Computed values

Task: estimate the HSE06 result for europium hydride chloride [No. 129].
Answer: total magnetic moment per atom 2.33 μB/atom

Task: estimate the DD-PBE0 result for substitutional Fe on the Zn site (FeZn) in defect chalcopyrite zinc aluminum telluride (1 in 5).
Answer: calculated largest eigenvalue gap in the neighborhood of the Fermi level 1.740 eV, calculated highest occupied to lowest unoccupied eigenvalue gap 1.740 eV, net magnetic moment of the simulation cell (spin only) 4 Bohr magnetons and highest spin moment of any atom 3.399 Bohr magnetons

Task: estimate the PBEsol result for Ni5Ge [No. 12].
Answer: lattice parameter a 7.691 Å, unit cell dimension b 3.550 Å, cell parameter along the c axis 4.938 Å, density ρ 9.428 g/cc, nearest-neighbor distance averaged over all atoms 2.442 Å and average distance from Ge to its 12 nearest neighbors 2.483 Å

Task: estimate the PBEsol+U result for the (110) surface of Sc2CrF8 [No. 12] (5.1 Å film).
Answer: total magnetic moment per atom 0.36 μB/atom

Task: estimate the TASK result for the (11-20) surface of GaSiO3 [No. 162] (9.4 Å film).
Answer: E_vac − E_CBM 2.73 eV

Q: What does HISS give for the (100) surface of ordered In0.6Al0.4As0.2Sb0.8 [No. 5] (9.9 Å film)?
A: The calculated VBM–CBM gap is 1.47 eV.

Q: What does PBEsol give for Cs2Cu2CrTe4 [No. 12]?
A: The total magnetic moment per atom is 0.31 μB/atom.

Q: What does HSE06 give for substitutional As on the Te site (AsTe) (site 2 of 3) in ordered CdSe0.25Te0.75 [No. 7] (1 in 12) (remark: doubtful: it includes the strain energy of another functional's geometry)?
A: The substitutional energy is 1.93 eV.

Task: estimate the r2SCAN+rVV10 result for the (110) surface of ScTiIrNi [F-43m] (10.9 Å film).
Answer: electronic DOS in a window of about ±0.2 eV centered on the Fermi energy 0.735 states/eV per atom

Task: estimate the PBEsol result for the (100) surface of Ba8Ca [I4/mmm] (19.1 Å film).
Answer: electronic DOS in a window of about ±0.2 eV centered on the Fermi energy 1.899 states/eV per atom

Q: What does mTASK give for a neutral vacant Si site (VSi) in ordered Mg0.5Zn1.5SiO4 [No. 5] (28-atom cell)?
A: The net magnetic moment of the simulation cell (spin only) is 4 Bohr magnetons and the highest spin moment of any atom is 0.800 Bohr magnetons.

Task: estimate the r2SCAN result for the (100) surface of Pd2NiF8 [No. 12] (4.5 Å film) (remark: not the ground state).
Answer: electron work function 7.40 eV

Task: estimate the HSE06 result for the (100) surface of PtAu3 [No. 139] (10.3 Å film).
Answer: calculated VBM–CBM gap 0.00 eV

Task: estimate the rev-vdW-DF2+SOC result for SiN2 [Pa-3].
Answer: calculated largest eigenvalue gap in the neighborhood of the Fermi level 5.364 eV and calculated highest occupied to lowest unoccupied eigenvalue gap 5.364 eV

Task: estimate the HISS result for the (100) surface of Fr2PtH2 [I4/mmm] (8.8 Å film).
Answer: E_vac − E_CBM 1.32 eV

Q: What does r2SCAN give for Cd5HgS5Se [No. 6]?
A: The formation energy is -0.69 eV per atom.

Task: estimate the r2SCAN result for substitutional Ca on the Ba site (CaBa) in LiBa2RuO6 [No. 225] (1 in 8).
Answer: electronic DOS in a window of about ±0.4 eV centered on the Fermi energy 0.368 states/eV per atom, spin polarization around the Fermi energy 72.56 %, net magnetic moment of the simulation cell (spin only) 3.964 Bohr magnetons and highest spin moment of any atom 0.606 Bohr magnetons

Task: estimate the TASK result for the (010) surface of NaPSe3 [C2/m] (7.7 Å film).
Answer: E_vac − E_CBM 2.76 eV

Q: What does PBEsol give for a neutral vacant F site (VF) (site 3 of 6) in NaCuZr2F11 [No. 2] (30-atom cell)?
A: The net magnetic moment of the simulation cell (spin only) is 1 Bohr magnetons and the highest spin moment of any atom is 0.466 Bohr magnetons.

Q: What does HSE06 give for a (10-10) slab of Sc3Ru2Ir (about 8 Å thick ({211} on the underlying cubic axes), with Rh for the outermost Ir)?
A: The calculated VBM–CBM gap is 0.00 eV.

Q: What does PBEsol give for ordered Cd0.8Zn0.2S0.2Se0.8 [No. 160] (remark: without LO-TO splitting)?
A: The highest optical phonon frequency at Γ is 280 cm-1.

Task: estimate the HISS result for Y3Ag2Si4 [No. 12].
Answer: electronic DOS in a window of about ±0.4 eV centered on the Fermi energy 0.279 states/eV per atom

In the lab, bulk TaRh (phase not stated) shows a band gap of 0 eV (a metal, no gap).
Q: What does r2SCAN give for the (001) surface of TaRh [P2/m] (11.3 Å film)?
A: The calculated VBM–CBM gap is 0.00 eV.

Q: What does HSE06+D3(BJ) give for NbSnS2Se2 [No. 164]?
A: The electronic DOS in a window of about ±0.4 eV centered on the Fermi energy is 0.252 states/eV per atom.

Q: What does LDA give for Pt substituting for Ir in Y2IrPd3Ga4 [P-4m2] (1 in 4)?
A: The electronic DOS in a window of about ±0.4 eV centered on the Fermi energy is 0.556 states/eV per atom.

Q: What does rMS-RPBEl give for Y3Cu9Al2 [C2/m]?
A: The electronic DOS in a window of about ±0.4 eV centered on the Fermi energy is 0.512 states/eV per atom.

Q: What does PBEsol give for the (110) surface of HfTiNbSn [No. 99] (9.9 Å film)?
A: The electron work function is 4.43 eV.

Q: What does HSE12 give for the (101) surface of Nb4AlB [No. 124] (3.9 Å film)?
A: The electronic DOS in a window of about ±0.2 eV centered on the Fermi energy is 0.472 states/eV per atom.

Q: What does optB86b-vdW give for Sr2Rh4ZnSn3 [No. 115] (remark: doubtful: it includes the strain energy of another functional's geometry)?
A: The formation energy is -0.60 eV per atom.

Task: estimate the PBEsol result for substitutional Ta on the Sc site (TaSc) in CaScSn6 [No. 123] (1 in 4).
Answer: electronic DOS in a window of about ±0.4 eV centered on the Fermi energy 0.505 states/eV per atom

Q: What does HSE06 give for Y2Co4GaGe3 [C222]?
A: The electronic DOS in a window of about ±0.4 eV centered on the Fermi energy is 0.497 states/eV per atom.

Q: What does r2SCAN give for a neutral Hf-on-Al antisite defect (HfAl) in HfFe2Al [No. 123] (32-atom cell) (remark: doubtful: two programs disagree under PBEsol)?
A: The net magnetic moment of the simulation cell (spin only) is 5.258 Bohr magnetons.